compound & symmetry & system & experiment & theory & remark & result \\
\hline
InCuAu & - & (001)-cut slab, about 14 Å thick, orientation given in the ordered crystal's axes, with aluminum in place of the outermost indium & - & hybrid DFT (HSE06) & doubtful & density of states within about 0.2 eV of the Fermi energy 0.272 states/eV per atom \\
ZnMg$_{2}$S$_{2}$Te & Cmc2$_{1}$ & - & - & DFT (PBEsol) & - & cell volume per atom 24 Å³/atom \\
MgZnMo2N4 & P-3m1 & P substituting for N (next to 3 Mg and 3 Mo), 1 in 16 & - & DFT (PBEsol) & - & energy of substitution 3.3 eV \\
Ga$_{3}$NiCo$_{2}$ & P4/mmm & (110) face, 7.9 Å thick layer & - & HISS & - & density of states within about 0.2 eV of the Fermi energy 0.178 states/eV per atom; spin polarization P close to the Fermi level 28.77 %; max. atomic spin moment m$_{s}$ 1.889 Bohr magnetons \\
RuCoCu4Au3 & Imm2 & - & - & hybrid DFT (HSE06) & doubtful: it includes the strain energy of another functional's geometry & formation energy per atom 0.1 eV/atom \\
SrInSn4 & Immm & (010) surface, 14.0 Å film & - & hybrid DFT (HSE06) & doubtful: it includes the strain energy of another functional's geometry & E$_{surf}$ 0.6 J/m2 \\
CuAgW & I4mm & (110) face, 13.5 Å thick layer & - & DFT (PBEsol) & - & E$_{surf}$ 2.1 J/m2 \\
Sr2Zn4Ga3Ge & C222 & neutral Ge-on-Ga antisite (4-fold site), 30-atom cell, from the pure elements & - & r2SCAN+D3(BJ) & - & E$_{form}$ 0.1 eV \\
PbMg$_{5}$Ge$_{6}$O$_{18}$ & C2/c & long dopant–dopant distance & - & PET-OMat-S (machine-learned potential) & - & pairwise interaction energy ΔE$_{int}$ (positive = repulsive) -0.359 eV \\
RuWTi$_{2}$ & P4/mmm & (110) face, 6.5 Å thick layer & - & r2SCAN+SOC & - & E$_{surf}$ 2.9 J/m2 \\
Hf$_{4}$SiP & P4/mcc & (101) face, 8.1 Å thick layer & - & r2SCAN+SOC & - & density of states within about 0.2 eV of the Fermi energy 0.619 states/eV per atom \\
Cs2PtF4Cl2 & I4/mmm & (100) surface, 7.0 Å film & - & hybrid DFT (HSE06) & - & theoretical band-gap energy 3.9 eV \\
Ga$_{3}$Pb$_{3}$Ge$_{2}$SbO$_{14}$ & P321 & lead-site scandium, site fraction 1/6 & - & DFT (r2SCAN) & - & average of the 8 shortest interatomic distances from the doping site 2.432 Å; relative variation of the volume per atom -0.309 % \\
YLaMg & I4mm & - & - & PET-MAD-S 1.6 (machine-learned potential) & without LO-TO splitting & top zone-centre optical mode 203 1/cm \\
AlZrTaO6 & P42nm & neutral O interstitial, 36-atom cell, from the pure elements & - & hybrid DFT (HSE06) & - & E$_{form}$ 1.7 eV \\
ZnRb$_{4}$P$_{2}$ & R$\bar{3}$m & - & - & DFT (PBEsol) & - & θ$_{D}$^el 159.6 K \\
NiCo$_{4}$Nb & F$\bar{4}$3m & niobium-site tantalum, site fraction 1/4 & - & DFT (r2SCAN) & - & density of states within about 0.4 eV of the Fermi energy 1.070 states/eV per atom; spin polarization P close to the Fermi level -59.05 %; total magnetization of the cell 24.84 Bohr magnetons; max. atomic spin moment m$_{s}$ 1.760 Bohr magnetons \\
SiO$_{2}$ & C2/m & oxygen-site hydrogen (site 4 of 8), site fraction 1/24 & undoped SiO2 (phase not stated): band gap 8.8 eV & hybrid DFT (HSE06) & - & theoretical largest energy gap near the Fermi level 4.316 eV; theoretical electronic gap between occupied and empty levels 2.291 eV; total magnetization of the cell 1 Bohr magnetons; max. atomic spin moment m$_{s}$ 0.096 Bohr magnetons \\
Zn5S2Te3 & I-4m2 & (100) surface, 4.1 Å film & - & hybrid DFT (HSE06) & - & theoretical band-gap energy 2.6 eV \\
SnTa$_{2}$O$_{6}$ & C2/c & tin-site niobium, site fraction 1/4 & - & DFT (r2SCAN) & - & theoretical largest energy gap near the Fermi level 1.751 eV; theoretical electronic gap between occupied and empty levels 0.381 eV \\
Sc2CrO6 & I-42m & - & - & DD-r2SCANH & - & median of the energy distribution of optical transitions 7.818 eV \\
Sn$_{2}$ZnBa & Cmcm & (001) face, 9.5 Å thick layer & - & DFT (PBEsol) & - & E$_{vac}$ − E$_{F}$ 3.6 eV \\
YGa2AlN4 & Pmm2 & neutral Ga vacancy, 32-atom cell & - & DFT (PBEsol) & doubtful & theoretical largest energy gap near the Fermi level 1.279 eV \\
In$_{3}$CuAu$_{2}$Y$_{2}$Ca & Amm2 & (110) face, 3.6 Å thick layer & - & hybrid DFT (HSE06) & - & theoretical band-gap energy 0.0 eV \\